First-principles data

Q: What does r2SCAN meta-GGA give for the (100) surface of SrMg2InSn [I4mm] (7.0-Å-thick slab)?
A: The surface energy γ is 0.9 J m-2.

Task: estimate the PET-OMat-S (machine-learned potential) result for the (10-10) surface of BaMg2FeH8 [P-3m1] (3.9-Å-thick slab).
Answer: surface energy γ 0.4 J m-2

Q: What does HSE06 hybrid DFT give for the (110) surface of TaAuAg [P4/nmm] (6.0-Å-thick slab) (remark: doubtful: it includes the strain energy of another functional's geometry)?
A: The surface energy γ is 1.6 J m-2.

Task: estimate the mBEEF result for the (11-20) surface of In2Ga2N3As [R3m] (8.9-Å-thick slab) (remark: doubtful: it includes the strain energy of another functional's geometry).
Answer: surface energy γ 0.7 J m-2

Q: What does GGA-PBEsol give for the (100) surface of La2Ni2Ga [Cmmm] (3.9 Å film)?
A: The surface energy γ is 1.1 J m-2.

Task: estimate the HSEsol result for the (001) surface of Zr2InN [Cmcm] (4.6 Å film) (remark: doubtful: it includes the strain energy of another functional's geometry).
Answer: surface energy γ 1.5 J m-2

Q: What does r²SCAN+D3(BJ) give for the (100) surface of MgSc2Au2 [P4/mbm] (15.3-Å-thick slab)?
A: The surface energy γ is 1.8 J m-2.

Task: estimate the DFT-LDA result for the (110) surface of TiNb [P4/nmm] (9.2 Å film) (remark: doubtful: it includes the strain energy of another functional's geometry).
Answer: surface energy γ 2.1 J m-2

Task: estimate the HSE06 hybrid DFT result for the (110) surface of MoAs2 [C2/m] (9.1-Å-thick slab) (remark: doubtful: it includes the strain energy of another functional's geometry).
Answer: surface energy γ 1.3 J m-2

Q: What does GGA-PBEsol give for the (100) surface of ZnSeF [C2] (17.0-Å-thick slab)?
A: The surface energy γ is 0.4 J m-2.

Task: estimate the GGA-PBEsol result for the (10-10) surface of Po [R-3m] (5.5-Å-thick slab).
Answer: surface energy γ 0.4 J m-2

Q: What does HSE06 hybrid DFT give for the (010) surface of LiAlSe2 [Pna21] (8.3 Å film)?
A: The surface energy γ is 0.5 J m-2.

Task: estimate the PET-MAD-S 1.6 (machine-learned potential) result for the (100) surface of TlSe-type InGaSe2 [I4/mcm] (4.1-Å-thick slab).
Answer: surface energy γ 0.3 J m-2

Task: estimate the r2SCAN meta-GGA result for the (010) surface of Y2IrNi [P21/m] (4.1-Å-thick slab).
Answer: surface energy γ 1.5 J m-2

Q: What does WC give for the (0001) surface of FeCu2Al4 [R-3m] (13.2-Å-thick slab) (remark: doubtful: it includes the strain energy of another functional's geometry)?
A: The surface energy γ is 1.6 J m-2.

Q: What does GGA-PBEsol give for the (11-20) surface of SnGe4S3Te2 [R3m] (6.0-Å-thick slab)?
A: The surface energy γ is 0.4 J m-2.

Task: estimate the r2SCAN meta-GGA result for the (110) surface of Ti3WRu2 [P4/mmm] (4.3 Å film).
Answer: surface energy γ 2.6 J m-2

Q: What does HSE06 hybrid DFT give for the (100) surface of TaVSi [P4/nmm] (5.3-Å-thick slab) (remark: doubtful: it includes the strain energy of another functional's geometry)?
A: The surface energy γ is 3.1 J m-2.

Task: estimate the DFT-LDA result for the (101) surface of InGaTe2 [I4/mcm] (10.4-Å-thick slab) (remark: doubtful: it includes the strain energy of another functional's geometry).
Answer: surface energy γ 0.5 J m-2

Task: estimate the GGA-PBEsol result for the (001) surface of BaNiGe [Cmce] (15.4-Å-thick slab).
Answer: surface energy γ 1.2 J m-2

Q: What does r2SCAN meta-GGA give for the (100) surface of BaLaNiRuO6 [I-4] (5.5-Å-thick slab) (remark: doubtful: the run may have ended in a false, metastable or unconverged electronic or spin state)?
A: The surface energy γ is 1.2 J m-2.

Q: What does PET-OMAD-S (machine-learned potential) give for the (100) surface of Ag2SiSe3 [Cmc21] (12.0-Å-thick slab)?
A: The surface energy γ is 0.1 J m-2.

Task: estimate the PET-OMAD-S (machine-learned potential) result for the (010) surface of BaS2 [C2/c] (7.0-Å-thick slab).
Answer: surface energy γ 0.6 J m-2

Task: estimate the HSE06 hybrid DFT result for the (010) surface of Bi3SbTe2 [C2/c] (7.0-Å-thick slab) (remark: doubtful: it includes the strain energy of another functional's geometry).
Answer: surface energy γ 0.3 J m-2

Q: What does r2SCAN meta-GGA give for the (11-20) surface of AgAuPdSn [P3m1] (6.2-Å-thick slab)?
A: The surface energy γ is 0.7 J m-2.

Q: What does HSE06 hybrid DFT give for the (010) surface of PbCd3Se2Te2 [Amm2] (15.1-Å-thick slab)?
A: The surface energy γ is 0.1 J m-2.

Q: What does GGA-PBEsol give for the (010) surface of TaNiP [Pnma] (3.6-Å-thick slab)?
A: The surface energy γ is 2.4 J m-2.

Task: estimate the PET-OMat-S (machine-learned potential) result for the (100) surface of Pd4Au2Cu5 [C2/m] (12.8 Å film).
Answer: surface energy γ 1.5 J m-2

Task: estimate the MACE-MPA-0 (machine-learned potential) result for the (100) surface of La3GeS2 [Immm] (8.5-Å-thick slab).
Answer: surface energy γ 1.0 J m-2

Task: estimate the HSE06 hybrid DFT result for the (100) surface of CaAu2GaAl [I-4m2] (8.3-Å-thick slab) (remark: doubtful: it includes the strain energy of another functional's geometry).
Answer: surface energy γ 1.0 J m-2

Task: estimate the PET-OMat-S (machine-learned potential) result for the (100) surface of MgCdS2 [Pna21] (3.5 Å film).
Answer: surface energy γ 0.3 J m-2

Q: What does r2SCAN meta-GGA give for the (10-10) surface of GdPdIn [P-62m] (19.7-Å-thick slab)?
A: The surface energy γ is 1.3 J m-2.